DFT results

Task: estimate the LDA result for Ti-site-substituted SrTiO3 in the perovskite structure (7 Hf per 8 f.u.) (one quasi-random atomic arrangement, vanishing stress tensor, symmetry P-1, pseudo-cubic axes a, b, c from shortest to longest) (remark: the same calculation in r2SCAN+rVV10 missed its lab check; omits the quantum motion that keeps real SrTiO3 non-polar).
Answer: soft-mode frequency along a 95 cm-1, soft-mode frequency along b 102 cm-1, soft-mode frequency along c 187 cm-1, soft-mode share of the ionic permittivity along a 0.12, soft-mode share of the ionic permittivity along b 0.10 and soft-mode share of the ionic permittivity along c 0.23

Task: estimate the r²SCAN result for an In dopant on an Al site in MgAl2O4 spinel.
Answer: distance from the In atom to its nearest neighbour, O (charge 0) 2.12 Å, displacement of the In atom from the lattice site (charge 0) 0.00 Å, distance from the In atom to its nearest neighbour, O (charge -2) 2.31 Å and displacement of the In atom from the lattice site (charge -2) 0.40 Å

Q: What does transition-state theory on r²SCAN+rVV10 give for the reaction Hf(NMe2)4 → C8H23HfN4* + H* (by C-H scission; Hf(NMe2)4 = tetrakis(dimethylamido)hafnium) at a full inhibitor layer of pivalic acid (bound by tBuCOOH → C5H9O2* + ½ H2; 3.8 per nm²) on clean Ru(0001) surface (1.57 nm² supercell, gas pressure 10 Pa) (remark: not checked against measurements; assumes that the H is carried off; with estimated vibrations)?
A: The log10 of the net rate per site in s⁻¹, ignoring competing reactions (150 °C) is -14.2, the log10 of the net rate per site in s⁻¹, ignoring competing reactions (250 °C) is -12.8 and the log10 of the net rate per site in s⁻¹, ignoring competing reactions (350 °C) is -11.8.

Task: estimate the HSE06 on r²SCAN geometries result for a Ga atom (neighbours O at 1.80, 1.87, 1.87 and 1.89 Å; nearest metal Ga at 3.12 Å; 3.16 Å from the defect) at interstitial H (charge 0; as H on metal; nearest metals Zn at 1.9 Å, In at 2.7 Å, Ga at 2.9 Å, Ga at 3.2 Å and In at 3.2 Å) in InGaZnO4 (amorphous) (remark: a learned potential made the glass; the structure isn't a minimum in HSE06; this form is never the stable one in HSE06).
Answer: net s spin on the atom (in its PAW sphere) -0.001 electrons, net p spin on the atom (in its PAW sphere) -0.001 electrons and net d spin on the atom (in its PAW sphere) 0.000 electrons

Q: What does HSE06 on r²SCAN+rVV10 geometries give for Y/Ta co-substituted Pca2₁ Hf0.5Zr0.5O2 (Y on 6.25% of cation sites, Ta on 6.25% of cation sites) (zero external stress, single Hf14Zr14Y2Ta2O64 SQS cell, concerted ferroelectric switching by O migration across the cation layers via Pbcm) (remark: not checked against measurements)?
A: The switching barrier is 175.3 meV per formula unit.

Q: What does harmonic transition-state theory on RPBE//rev-vdW-DF2 give for the surface reaction Mo(NH)(OH)(ads) → MoO(NH)(ads) + H(ads) on the Mo/N-terminated (001) plane of β-Mo2N?
A: The log10 of the forward rate constant in s⁻¹ (200 °C) is 4.4, the log10 of the forward rate constant in s⁻¹ (300 °C) is 5.8, the log10 of the forward rate constant in s⁻¹ (400 °C) is 6.8 and the log10 of the backward rate constant in s⁻¹ (300 °C, per site at unit coverages) is -0.4.

Q: What does r²SCAN give for an O atom (bonded to 4 In; 2.92 Å from the defect) at interstitial H (charge +1; as a hydroxyl; nearest metals In at 2.7 Å, Ga at 2.7 Å, In at 2.7 Å, In at 2.8 Å and In at 2.9 Å) in amorphous indium gallium zinc oxide with an atomic ratio of In:Ga:Zn = 4:1:1 (remark: such values missed their lab check; a learned potential made the glass)?
A: The quadrupole coupling C_Q of ¹⁷O is 1.11 MHz and the field-gradient asymmetry η is 0.23.

Q: What does optB88-vdW//rev-vdW-DF2 give for MoCl5(ads) on CH3-precovered Mo(110) with a CH3 areal density of 3.6 × 10^14 cm⁻² (slab area 1.12 × 10⁻¹⁴ cm² per cell) (remark: the same calculation in rev-vdW-DF2 missed its lab check on clean surfaces; a bond is so stretched that an adsorbate may be little more than its pieces; an adsorbed state may be short-lived; it may split as it lands)?
A: The adsorption energy (negative if bound) is -6.26 eV and the change in adsorption energy from the clean surface (positive if weaker) is -0.09 eV.